* YPt2Ni (P4/mmm): r2SCAN net moment 0.12 μB/atom
* Cu2AgCo2 (I4mm, No. 107): PBEsol energy of formation 0.16 eV/atom
* Al3In4AgBa2 (P-4m2, No. 115): PBEsol volume 25.7 Å³/atom
* CuBa2O3 (Immm, No. 71), biaxially strained by +3.6% in the (001) plane, cell otherwise fixed: LDA density of states within about 0.2 eV of the Fermi level 0.115 states/eV per atom, energy relative to the unstrained cell 25.14 meV/atom, mean in-plane stress, positive in tension 6.663 GPa
* cerium oxide fluoride (P63/mmc, No. 194): LDA net moment 0.33 μB/atom
* MgAg2SnS4 (P-42m): HSE06 energy of formation -0.63 eV/atom
* D03 AlCu3, under uniaxial strain of -0.5% in the [111] direction: CHGNet 0.3.0 (machine-learned potential) energy relative to the unstrained cell 0.169 meV/atom, uniaxial stress, positive in tension -0.907 GPa
* digallium tetrabromide (C2/m, No. 12): LDA (VWN) hole mass (harmonic mean over directions) 0.945 m_e